DFT results

Formula  Space group  Case  Theory  Remark  Result
V6GaSi  Pm-3, No. 200  Cu dopant on a Ga site (Cu_Ga), 1 in every 4 substituted  PBE  -  density of states N(E) averaged over approximately EF ± 0.4 eV 1.308 states/eV per atom
LiO4I  I41/a, No. 88  two-dimensional (2D) nanosheet, 3 layers thick  PBEsol+D3  -  cleaving energy 0.8 J/m^2
Bi6Te6SeS2  -  two-dimensional (2D) nanosheet  PBE  doubtful: it includes the strain energy of another functional's geometry  E_mix (reference: Bi2Te2Se and Bi2Te2S sheets of the same type) 2.249 meV per atom
Cs2CrS2  Ibam  -  PET-OMat-S (machine-learned potential)  -  VRH shear modulus G 7.13 GPa; Young's modulus E in the Hill approximation 18.87 GPa; νH 0.324
platinum(IV) selenide  -  two-dimensional (2D) nanosheet  PBEsol  -  calculated largest Eg near the Fermi energy 1.397 eV; calculated energy separation between the highest filled and lowest empty states 1.397 eV
GeSi7  R3m, No. 160  Sb dopant on a Ge site (Sb_Ge), 1 in every 4 substituted  revTPSS  -  calculated largest Eg near the Fermi energy 0.369 eV; calculated energy separation between the highest filled and lowest empty states 0.000 eV
Cd2Hg3ZnTe6  Cm  (010) surface, 20.2 Å film  r2SCAN  -  conduction band minimum below the vacuum level 4.1 eV
WSSe  R3m, No. 160  two-dimensional (2D) nanosheet, 4 layers thick  PBE+D3(BJ)  -  average nearest-neighbor distance 2.453 Å; height difference Δz between the highest and lowest atoms 21.87 Å; average layer-to-layer distance 6.203 Å
Mn2BiAs  P-6m2  -  PBEsol  -  atomic volume 18 Å3/atom
orthorhombic NaO4Cl  -  (001) slab, film thickness 10.7 Å  PET-OMat-S (machine-learned potential)  -  surface energy per unit area 0.1 J/m^2
tungsten digermanide  I4/mmm, No. 139  neutral antisite W on the Ge sublattice (W_Ge), 27-site supercell  PBEsol  -  avg. 1NN radial relaxation around the defect (+ outward, − inward) -0.022 Å; greatest distance moved by any host atom 0.085 Å
SnSiGe2  I-42d, No. 122  (110) slab, H-terminated 8.4 Å slab  PBE  -  VBM depth below vacuum 4.6 eV
thallous iodide  -  (110)-oriented film, roughly 15 Å in thickness, outermost Tl sites occupied by K  PBEsol  -  conduction band minimum below the vacuum level 3.1 eV
ScIn2GaO6  R3  -  SevenNet-0 (machine-learned potential)  -  Debye temperature derived from elastic moduli 454.8 K
ZrTa2C3  P-3m1, No. 164  (10-10) slab, film thickness 8.4 Å  WC  -  work function φ 4.5 eV
LuTlAsCl  R3m, No. 160  two-dimensional (2D) nanosheet, 1-layer  PBEsol+D3(BJ)  doubtful: it includes the strain energy of another functional's geometry  heat of formation -1.1 eV atom⁻¹